Computed values

Within hybrid DFT (HSE06), LuInP2O8 (space group I-4m2) (remark: doubtful: it includes the strain energy of another functional's geometry) is found to have a mixing enthalpy with respect to I41/amd LuPO4 and I41/amd InPO4 of 3.015 meV atom⁻¹.